derived from HSE06 and from an estimate of the branch point (r2SCAN+rVV10) gives Tl5Cd8Te5F11 (space group P-4m2) a shifted branch-point energy relative to the valence band maximum of 0.73 eV.
HSE06 + spin-orbit coupling predicts that the AlP–Al$_x$Ga$_{1-x}$P (x = 0.4375) heterointerface on AlAs$_{0.0625}$P$_{0.9375}$(001) has a band offset CBM(Al$_{0.4375}$Ga$_{0.5625}$P) − CBM(AlP) of 0.311 eV, a band offset VBM(AlP) − VBM(Al$_{0.4375}$Ga$_{0.5625}$P) of -0.361 eV, a calculated E$_g$(AlP) of 2.23 eV and a calculated E$_g$(Al$_{0.4375}$Ga$_{0.5625}$P) of 2.18 eV.
r2SCAN+rVV10 gives the SnF$_4$ (001)/CaHI (001) interface an ideal work of separation (W$_{sep}$) of 0.278 J m⁻², a minimum interfacial distance of 3.18 Å and an interface dipole (ID) of 0.402 eV.
DFT-HSE06 predicts that Al$_2$CO (space group #33) has a calculated lowest direct bandgap of 4.45 eV.
DFT-r2SCAN predicts that a (010)-oriented surface of B$_3$Be$_8$Li$_3$O$_{16}$Zn$_2$ (space group #7) has an ionization energy of 6.20 eV.
DFT-r2SCAN predicts that WC-type CRe has a ρ of 16.49 g/cm³, a cohesion energy of 7.39 eV/atom and a D(E$_F$) of 0.362 per eV per atom.
r2SCAN+rVV10 with HSE06 band edges predicts that Pnma Ca3SiO(100) on F-43m BeS(110) has a band offset VBM(Ca$_3$SiO) − VBM(BeS) of 3.54 eV and a band offset CBM(Ca$_3$SiO) − CBM(BeS) of 0.0112 eV.
r2SCAN+rVV10 with HSE06 band edges predicts that a Cu$_3$Sn (001)/Be$_2$C (111) Schottky contact, lattice match 2 (remark: this method failed a lab check: a barrier's change between two metals on one substrate) has an electron barrier height of 1.31 eV and a hole barrier height of 0.594 eV.